RPA@r2SCAN gives ZrAl2B6 (space group R-3m) a mixing enthalpy with respect to P6/mmm ZrB2 and P6/mmm AlB2 of 97.65 meV per atom.